With rev-vdW-DF2//r2SCAN+rVV10, we obtain for the reaction C12H28NSi* + H2O → SiMe2(nOct)(NMe2) + OH* at a full inhibitor layer of (dimethylamino)dimethyl(octyl)silane (bound by SiMe2(nOct)(NMe2) → SiC12H28N* + ½ H2; 1.3 per nm²) on bare copper(111) (1.48 nm² cell) (remark: r2SCAN+rVV10 missed its lab check on layers' densities and losses) a reaction energy (from the separated reactants to the adsorbed products) of -0.58 eV, a reaction energy (from the separated reactants to the separated products) of 0.84 eV, a reaction energy (from the separated reactants to the separated products, with the surface annealed) of 0.71 eV and a desorption energy of the gaseous product of 1.42 eV.
Calculations on bis(1-dimethylamino-2-propoxo)copper adsorbed on a full inhibitor layer of (dimethylamino)trimethylsilane (bound by SiMe3(NMe2) + H* → SiC3H9* + C2H7N; 2.8 per nm²) on amorphous SiO2 with 4.1 OH per nm² (1.45 nm² cell) with r2SCAN+rVV10 (remark: crowded by its periodic images; one patch of a glass that a learned potential made; the slab has a lower form) yield a shortest distance from the molecule's H to an inhibitor's H of 2.24 Å, a height of the precursor's Cu above the undisturbed layer's top heavy atom of 2.0 Å and a net Bader charge of the adsorbed molecule of 0.02 e.
Calculations on tris(methylcyclopentadienyl)yttrium adsorbed on a full inhibitor layer of aniline (bound by aniline + OH* → C6H6N* + H2O; 4.2 per nm²), less one molecule per cell, on amorphous HfO2 with 6.7 OH per nm² (1.19 nm² cell, gas at 10 Pa) with transition-state theory on optB88-vdW//r2SCAN+rVV10 (remark: not checked against measurements; one patch of a glass that a learned potential made; with estimated vibrations) yield a log10 of the equilibrium fractional coverage by the intact molecule, ignoring reactions (250 °C) of -3.4.
Calculations on tetrakis(dimethylamido)hafnium adsorbed on a full inhibitor layer of (dimethylamino)trimethylsilane (bound by SiMe3(NMe2) → SiC3H9* + C2H6N*; 1.1 per nm²) on (2×1)-O/Mo(110) with 1/2 ML of O at 3-fold sites (1.82 nm² cell) with r2SCAN+rVV10 (remark: not checked against measurements; it binds more strongly between the inhibitors) yield a molecular adsorption energy (negative if bound) of -0.86 eV.